HSE06 predicts that the (10-10) surface of Y2ZrRh3 (space group P-3m1) (4.1 Å film) has a calculated E_gap of 0.00 eV.
TASK predicts that Pb2SeTe(001) (space group I41/amd) (thickness t = 9.4 Å) has an ionisation energy of 4.41 eV.
HSE06 gives tetragonal yttrium oxide chloride a calculated widest band gap in the vicinity of the Fermi level of 6.497 eV and a calculated gap between the highest occupied and lowest unoccupied levels of 6.497 eV.
HISS predicts that a two-dimensional crystal of MgV2O2F8 (space group C2/m) (thickness 1 layer) has a calculated minimum vertical band gap of 6.468 eV.
HSE12+SOC gives YNbN2O (space group Pmc21) a bulk modulus B_0 of 184 GPa.
r²SCAN gives Sc_Sr in tetragonal strontium hafnium oxide (1 out of 6) (remark: doubtful: the cell's symmetry or starting geometry may have kept it from a lower structure) an avg. dopant–NN distance (8 neighbors) of 2.620 Å.
LDA predicts that TaSnS3Se (space group P3m1) (remark: doubtful) has a density of states N(E) averaged over approximately E_F ± 0.4 eV of 0.303 states/eV per atom.
r²SCAN gives the (110) surface of HfZrAg (space group I4mm) (4.5 Å film) an average nearest-neighbor distance ⟨d_NN⟩ of 2.810 Å, a z_max − z_min of the slab's atomic positions of 2.101 Å and a smallest interatomic separation of 2.787 Å.
r²SCAN predicts that v_Rh^0 in CdPtRh2O6 (space group Cmmm) (30-atom host supercell, chemical potentials taken from the elemental phases) has a ΔE_f of 5.08 eV.
HSE06 gives MgZn6Ga2 (space group Immm) a calculated E_gap of 0.00 eV.
SevenNet-l3i5 (machine-learned potential) predicts that UPO4Cl (space group Cmcm) has a formation enthalpy of -2.50 eV per atom.
r²SCAN gives Sr2CaAu (space group Cmcm) a unit-cell parameter a of 4.228 Å, a b-axis lattice constant of 13.93 Å and a length of lattice vector c of 10.50 Å.
PBEsol predicts that Sr2ScBiO6(11-20) (space group R-3) (thickness t = 11.6 Å) has an ionisation energy of 6.00 eV.
r²SCAN predicts that Cl_O in LaNiO2 (space group P4/mmm) (1 out of 16) has a density of states N(E) averaged over approximately E_F ± 0.4 eV of 0.096 states/eV per atom, a total spin magnetic moment of the cell of 0.000 μ_B and a largest local spin magnetic moment μ_spin of 0.999 μ_B.
r²SCAN gives CoPd3(11-20) (space group R-3m) (thickness t = 4.0 Å) a density of states N(E) averaged over approximately E_F ± 0.2 eV of 1.050 states/eV per atom, a spin polarization around the Fermi energy of -66.27 % and a largest local spin magnetic moment μ_spin of 2.247 μ_B.
r2SCAN+SOC predicts that Pd_Ga^0 in RuPdGa2 (space group Fm-3m) (32-atom supercell) has a density of states N(E) averaged over approximately E_F ± 0.4 eV of 0.357 states/eV per atom.